Simulation summary

Calculations on HfTaNbC3 [I4mm, #107] with PET-MAD-S 1.6 (machine-learned potential) yield a bulk modulus of 250 GPa.

Calculations on Zr3Si3N8 [R3, #146] with PBEsol yield a bulk modulus of 159 GPa.

Calculations on TiNb5C3N3 [Cm, #8] with PET-OMat-S (machine-learned potential) yield a bulk modulus of 276 GPa.

Calculations on Na4HF3 [Pm-3m, #221] with PW91 yield a bulk modulus of 41 GPa.

Calculations on ordered HfGe0.5Si0.5O4 [I-4, #82] with PBE yield a bulk modulus of 220 GPa.

Calculations on ordered Ta0.75Nb0.25 [Fm-3m, #225] with PBE yield a bulk modulus of 192 GPa.

With PET-OMat-S (machine-learned potential), we obtain for ordered Ta0.5Nb0.5As0.5P0.5 [Imm2, #44] a bulk modulus of 181 GPa.

With PBE, we obtain for Zn4ZrP2As2 [P4/mmm] a bulk modulus of 76 GPa.